{"formula": "SrGeN2", "sg": "I-42d, no. 122", "xc": "SevenNet-l3i5 (machine-learned potential)", "average volume per atom [Å3/atom]": 14.8}
{"formula": "Zn4LaCd", "sg": "P4/mmm, no. 123", "xc": "LDA (VWN)", "computed band gap Eg [eV]": 0.00}